{"compound": "Ta3Ni", "space_group": "Pm-3n", "system": "Hf-on-Ta substitution, 1 out of 24", "method": "HSE06", "D(E) averaged from about 0.4 eV below to about 0.4 eV above E_F [states/eV per atom]": 0.689}
{"compound": "Ti2NbZn3", "space_group": "P4/mmm", "system": "Ta-on-Ti substitution, 1 out of 8", "method": "r2SCAN+D3(BJ)", "D(E) averaged from about 0.4 eV below to about 0.4 eV above E_F [states/eV per atom]": 0.746}
{"compound": "LaYMn4Si4", "space_group": "P4/mmm", "system": "Zn-on-Mn substitution, 1 out of 12", "method": "HSE06", "D(E) averaged from about 0.4 eV below to about 0.4 eV above E_F [states/eV per atom]": 0.275, "spin polarization around the Fermi energy [%]": -32.97, "net spin magnetisation per cell [μB]": 43.78, "largest on-site spin moment [μB]": 4.139}
{"compound": "PdAu6Cu", "space_group": "P4/mmm", "method": "vdW-DF3-opt1", "D(E) averaged from about 0.4 eV below to about 0.4 eV above E_F [states/eV per atom]": 0.319}
{"compound": "HfPdGe", "space_group": "P63mc", "system": "neutral Pd-on-Ge antisite defect, supercell size: 36 atoms", "method": "r2SCAN+SOC", "D(E) averaged from about 0.4 eV below to about 0.4 eV above E_F [states/eV per atom]": 0.311}
{"compound": "Fe7Al2", "space_group": "P-3m1", "system": "neutral Fe vacancy (next to 4 Al and 10 Fe), 36-atom cell", "method": "HSE06", "D(E) averaged from about 0.4 eV below to about 0.4 eV above E_F [states/eV per atom]": 0.342, "spin polarization around the Fermi energy [%]": -25.54, "net spin magnetisation per cell [μB]": 70.88, "largest on-site spin moment [μB]": 3.043}
{"compound": "IrRh6Zn", "space_group": "P4/mmm", "system": "neutral Ir vacancy, supercell size: 32 atoms", "method": "PBEsol+SOC", "D(E) averaged from about 0.4 eV below to about 0.4 eV above E_F [states/eV per atom]": 1.136}
{"compound": "Zr4O", "space_group": "R-3", "system": "neutral O interstitial, 30-atom cell", "method": "PBEsol", "D(E) averaged from about 0.4 eV below to about 0.4 eV above E_F [states/eV per atom]": 0.637}